Computed values

- ScAlNb2Te6 in P21/c: r²SCAN+rVV10 (remark: the magnetic order is undecided) largest atomic moment 0.10 μB, magnetisation 0.01 T, size of the spin polarisation at Fermi level 5 %, lead of parallel spins over the best other order 1 meV per magnetic atom
- monoclinic PtSi2P4 in P2/m: r²SCAN+rVV10 energy of formation -0.40 eV/atom
- monoclinic InAlSe2S in Cc: r²SCAN+rVV10 volume 25.9 Å³/atom
- Mg3CoAl2O8 in C2/m: r²SCAN+U volume 9.7 Å³/atom
- monoclinic BaGa5Si3 (barium gallium silicide) in P21/m, no spin: r2SCAN meta-GGA density 4.81 g/cm³, cohesive energy 3.58 eV/atom, states at Fermi level 0.179 per eV per atom
- Zr2WN4 in Cmmm: r2SCAN meta-GGA energy of formation -1.26 eV/atom
- trigonal PtAgC (platinum silver carbide) in P-3m1: r2SCAN meta-GGA volume 13.7 Å³/atom
- BiSeO2 in P-1: r²SCAN+rVV10 computed least direct gap 1.34 eV